Computed values

Calculations on a nearest-neighbor C_N–C_N pair in h-boron nitride (at the measured lattice, charge -1, spin 1/2, about C2v symmetry, nucleus: B with 3 N at 1.43 to 1.46 Å, 2.91 Å from the atom with the most spin, mean of 2 alike) with r2SCAN on HSE06 geometries (remark: in a test radical the isotropic part was over 25% off the all-electron value) yield an isotropic ¹¹B hyperfine coupling constant of -1.90 MHz and a b(¹¹B) (A∥ = a + 2b) of 0.40 MHz.